NbZr₂O₆ (space group I4/mmm), +2.4% (110) biaxial strain by PET-OMat-S (machine-learned potential) -> elastic strain energy 20.43 meV atom⁻¹, average in-plane stress (tensile positive) 12.41 GPa
BaSr₂Ti₃O₉ (space group P4/mmm), +1.5% [110] uniaxial strain by rigid-ion Morse (force field) -> elastic strain energy 2.102 meV atom⁻¹, uniaxial stress (+ tensile, − compressive) 3.599 GPa
InFe₃O₆ (space group R3), -1.5% (0001) biaxial strain by PBEsol (remark: doubtful) -> elastic strain energy 5.596 meV atom⁻¹
ordered Ta₀.₅Nb₀.₅Ir (space group P4/mmm), +1.6% biaxial strain in (001), no Poisson relaxation by MACE-MPA-0 (machine-learned potential) -> elastic strain energy 14.82 meV atom⁻¹, average in-plane stress (tensile positive) 8.864 GPa
MgCo₇O₈ (space group P3m1), +1.5% [0001] uniaxial strain by MACE-MPA-0 (machine-learned potential) (remark: not the ground state) -> elastic strain energy 1.193 meV atom⁻¹, uniaxial stress (+ tensile, − compressive) 2.076 GPa
Ba₂ScVN₄ (space group P4mm), -1.2% (100) biaxial strain by PET-OMAD-S (machine-learned potential) -> elastic strain energy 1.502 meV atom⁻¹, average in-plane stress (tensile positive) -1.216 GPa
delta-MoN (space group P63mc), -1% uniaxial strain along [0001] by PBEsol -> elastic strain energy 2.094 meV atom⁻¹, uniaxial stress (+ tensile, − compressive) -6.431 GPa
ordered Mg₀.₂₅Zn₀.₇₅O (space group P3m1), -1.2% (0001) biaxial strain by rigid-ion Morse (force field) -> elastic strain energy 1.932 meV atom⁻¹, average in-plane stress (tensile positive) -2.243 GPa
HfMoN₂ (space group P6̄m2), +2.4% (112̄0) biaxial strain by PBE (remark: doubtful) -> elastic strain energy 24.24 meV atom⁻¹
ordered Hf₀.₅Zr₀.₅O₂ (space group Cmmm), +3% [001] uniaxial strain by PBE -> elastic strain energy 12.11 meV atom⁻¹, uniaxial stress (+ tensile, − compressive) 10.03 GPa
CaMgGe (space group F4̄3m), -2% (111) biaxial strain by r2SCAN -> elastic strain energy 6.042 meV atom⁻¹, average in-plane stress (tensile positive) -1.816 GPa
ordered Cd₀.₅Hg₀.₅Te (space group P3m1), -2% [112̄0] uniaxial strain by Stillinger-Weber (force field) -> elastic strain energy 2.039 meV atom⁻¹, uniaxial stress (+ tensile, − compressive) -0.983 GPa
ordered Ta₀.₅Nb₀.₅As (space group Imm2), +1% biaxial strain in (001), no Poisson relaxation by r2SCAN -> elastic strain energy 4.569 meV atom⁻¹, average in-plane stress (tensile positive) 4.313 GPa
Ti₄NbN₅ (space group C2/m), +2% (010) biaxial strain by GFN1-xTB (tight binding) -> elastic strain energy 9.803 meV atom⁻¹, average in-plane stress (tensile positive) 8.201 GPa
ordered Hf₀.₅Zr₀.₅Se₅, two-dimensional crystal, +1% equibiaxial in-plane strain by PBEsol -> elastic strain energy 1.925 meV atom⁻¹, avg. in-plane σ2D (tension > 0) 0.839 N/m
Dion–Jacobson layered perovskite CsLaNb₂O₇, +1% [100] uniaxial strain by PET-MAD-S 1.6 (machine-learned potential) -> elastic strain energy 0.921 meV atom⁻¹, uniaxial stress (+ tensile, − compressive) 1.949 GPa
BaCaTi₂O₆ (space group P4mm), +2% [110] uniaxial strain by rigid-ion Morse (force field) (remark: doubtful) -> elastic strain energy 3.722 meV atom⁻¹, uniaxial stress (+ tensile, − compressive) 4.853 GPa
AlInGa₆Sb₈ (space group F4̄3m), +3% biaxial strain in (110), no Poisson relaxation by r2SCAN -> elastic strain energy 19.39 meV atom⁻¹, average in-plane stress (tensile positive) 3.283 GPa
K3NaCr2O8 (space group P-3m1), -2% uniaxial strain along [0001] by LDA -> elastic strain energy 1.783 meV atom⁻¹, uniaxial stress (+ tensile, − compressive) -2.044 GPa
CoNiO4, sheet, +2% uniaxial strain along a shortest lattice vector by PET-OMat-S (machine-learned potential) -> elastic strain energy 3.798 meV atom⁻¹, uniaxial stress as force per unit width (positive for tension) 2.624 N/m
PI₃ (space group R3̄), [11̄00] axis strained by -1.5%, remaining dimensions unchanged by rev-vdW-DF2 -> elastic strain energy 0.798 meV atom⁻¹, uniaxial stress (+ tensile, − compressive) -0.428 GPa
GaAl₂N₃ (space group Cm), +1.2% (001) biaxial strain by CHGNet 0.3.0 (machine-learned potential) -> elastic strain energy 2.547 meV atom⁻¹, average in-plane stress (tensile positive) 3.053 GPa
Hf₃S₄Se₂ (space group P3̄m1), +1.5% [0001]/[11̄00] shear strain by rev-vdW-DF2 -> elastic strain energy 0.185 meV atom⁻¹, shearing stress 0.178 GPa
CdI2-type SnSe₂, -1% (0001) biaxial strain by LDA -> elastic strain energy 1.868 meV atom⁻¹, average in-plane stress (tensile positive) -1.233 GPa
L12 Ag₃In, +0.8% (111) biaxial strain by PET-OMAD-S (machine-learned potential) -> elastic strain energy 0.909 meV atom⁻¹, average in-plane stress (tensile positive) 1.036 GPa
SnCSi₆ (space group P4̄2m), +1.5% [001] uniaxial strain by GFN1-xTB (tight binding) -> elastic strain energy 1.108 meV atom⁻¹, uniaxial stress (+ tensile, − compressive) 1.153 GPa
Cd₃Hg₃S₅Se (space group P3m1), -3% (0001) biaxial strain by PBEsol -> elastic strain energy 14.02 meV atom⁻¹, average in-plane stress (tensile positive) -2.790 GPa
ordered Sn₀.₂₅Si₀.₇₅ (space group R3m), +3% [0001] uniaxial strain by RPBE -> elastic strain energy 9.263 meV atom⁻¹, uniaxial stress (+ tensile, − compressive) 3.942 GPa
hcp Mg (space group P6₃/mmc), -3.6% (112̄0) biaxial strain by MACE-MPA-0 (machine-learned potential) -> elastic strain energy 12.10 meV atom⁻¹, average in-plane stress (tensile positive) -2.196 GPa
WS₂, two-dimensional crystal, uniaxially strained in-plane by +3.2%, normal to a shortest lattice vector by Stillinger-Weber (force field) -> elastic strain energy 10.73 meV atom⁻¹, uniaxial stress as force per unit width (positive for tension) 3.744 N/m
Tl8C4Te2SeS (space group R3m), +1% biaxial strain in the (11-20) plane by HSE06 (remark: doubtful: it includes the strain energy of another functional's geometry) -> elastic strain energy -12.32 meV atom⁻¹
eulytine (Bi₄Si₃O₁₂), +1.6% [001] uniaxial strain by PET-MAD-S 1.6 (machine-learned potential) -> elastic strain energy 1.419 meV atom⁻¹, uniaxial stress (+ tensile, − compressive) 1.944 GPa